Calculated properties

Q: What does GGA-PBEsol give for the (010) face of HfN₃NbTi [Imm2, no. 44] (8.7 Å thick film)?
A: The work function Φ is 2.71 eV.

Q: What does PBEsol+SOC give for the (0001) surface of trigonal Te [P3221] (10.0 Å film)?
A: The work function Φ is 4.49 eV.
In the lab, Te (A8, P3121) shows a work function of 4.76 eV (photoelectric).

Task: estimate the r2SCAN+rVV10+SOC result for the (010) face of B₂NbTi [Amm2, no. 38] (4.9 Å thick film).
Answer: work function Φ 4.04 eV

Task: estimate the GGA-PBE result for the (110) face of NbP [I4₁md, no. 109] (3.5 Å thick film).
Answer: work function Φ 4.17 eV

Q: What does GGA-PBE give for the (110) face of NiSiV [F-43m, no. 216] (9.6 Å thick film)?
A: The work function Φ is 4.71 eV.

Task: estimate the GGA-PBEsol result for the (110) face of GeSiW [I4mm, no. 107] (9.2 Å thick film).
Answer: work function Φ 4.48 eV

Q: What does GGA-PBE give for the (10-10) face of C₃Ta₂Ti [P-3m1, no. 164] (8.2 Å thick film)?
A: The work function Φ is 4.34 eV.

Task: estimate the DFT-LDA result for a 2D sheet of SbScSe₂Te [R3m, no. 160] (2 ML) (remark: doubtful).
Answer: work function Φ 3.97 eV